{"formula": "FeRhPt₃", "sg": "Cmcm", "xc": "r²SCAN", "magnetization M [μB per atom]": 1.07}
{"formula": "Fe5RhIr6", "sg": "Cmmm", "xc": "r²SCAN", "formation energy from the elements [eV per atom]": -0.14}
{"formula": "RbCu2TcBr8", "sg": "C2/m", "xc": "r2SCAN+rVV10", "magnetization M [μB per atom]": 0.00}
{"formula": "ZrTi₂Zn₃", "sg": "P4/mmm", "xc": "r²SCAN", "d_NN(Ti–Zn) [Å]": 2.70, "d_NN(Zr–Zn) [Å]": 2.88}
{"formula": "Y₂CoPdGe₄", "sg": "Amm2", "xc": "r²SCAN", "Co-site V_zz [×10²¹ V/m²]": -0.39, "EFG asymmetry parameter η at the Co site": 0.21, "Co quadrupolar coupling magnitude [MHz]": 3.92, "maximum cobalt nuclear quadrupole resonance (NQR) frequency [MHz]": 0.837, "Pd-site V_zz [×10²¹ V/m²]": -2.88, "EFG asymmetry parameter η at the Pd site": 0.01}
{"formula": "Ni₂SiP", "sg": "Pbca", "xc": "r²SCAN", "formation energy from the elements [eV per atom]": -0.46}
{"formula": "CrSbS₂", "sg": "R3̄m", "xc": "r²SCAN", "magnetization M [μB per atom]": 0.00}
{"formula": "Zr₅CuPb₃", "sg": "P6₃/mcm", "xc": "r²SCAN", "elastic shear modulus [GPa]": 66.0, "Young's modulus (Y) [GPa]": 165, "Poisson's coefficient ν": 0.25, "mass per unit volume [g/cm^3]": 9.64, "bulk modulus of elasticity [GPa]": 109, "universal elastic anisotropy index": 0.04}
{"formula": "Bi₃InS₆", "sg": "R3m", "xc": "r2SCAN+rVV10", "computed band-gap energy [eV]": 1.16}
{"formula": "SrCaCoF7", "sg": "Pnma", "xc": "r2SCAN+U", "elastic stiffness constant C44 [GPa]": 26.1, "elastic stiffness constant C55 [GPa]": 25.3, "elastic stiffness constant C66 [GPa]": 10.8}
{"formula": "CaYCuTe₂S", "sg": "Cmcm", "xc": "r²SCAN", "conduction-band effective mass [m0]": 0.53}
{"formula": "Tl₂ZnGeCl₆", "sg": "R3̄", "xc": "r2SCAN+rVV10", "mean atoms-in-molecules (AIM) basin volume for Tl [Å^3]": 30.8, "mean atoms-in-molecules (AIM) basin volume for Zn [Å^3]": 10.2, "mean atoms-in-molecules (AIM) basin volume for Ge [Å^3]": 15.2, "mean atoms-in-molecules (AIM) basin volume for Cl [Å^3]": 27.4}
{"formula": "Sr2CaPd2", "sg": "Immm", "xc": "r²SCAN", "formation energy from the elements [eV per atom]": -0.52}
{"formula": "Sc₄AsP₃", "sg": "Cmmm", "xc": "r²SCAN", "mean Bader charge on scandium atoms [e]": 1.70, "mean Bader charge on arsenic atoms [e]": -1.63, "mean Bader charge on phosphorus atoms [e]": -1.73}
{"formula": "C₁₇H₁₂N₂O", "sg": "P1̄", "xc": "r2SCAN+rVV10", "density of states effective mass for electrons [m0]": 5.7, "N_C (300 K) [per cm³]": 3.4e+20, "CB1–CB2 separation [eV]": 0.41, "hole effective mass [m0]": 15, "density-of-states mass m_d* for holes [m0]": 8.2, "N_V (300 K) [per cm³]": 5.9e+20}
{"formula": "Ca₂CuZn₂P₃", "sg": "P6₃/mmc", "xc": "r²SCAN", "Ca-site V_zz [×10²¹ V/m²]": -0.32, "EFG asymmetry parameter η at the Ca site": 0.00, "Ca quadrupolar coupling magnitude [MHz]": 0.318, "maximum calcium nuclear quadrupole resonance (NQR) frequency [MHz]": 0.068, "Cu-site V_zz [×10²¹ V/m²]": 11.1, "EFG asymmetry parameter η at the Cu site": 0.00}